DFT results

At the PBEsol level, a (110)-oriented surface of PtAu$_{3}$ (Pmmm, No. 47) (9.3 Å thick) shows a density of states within about 0.2 eV of the Fermi energy of 0.443 states/eV per atom.
At the HSEsol level, a (010)-oriented film of V$_{3}$WRu$_{2}$ (parent-cubic {110} orientation, with a thickness of about 13 Å) shows a density of states within about 0.2 eV of the Fermi energy of 0.466 states/eV per atom.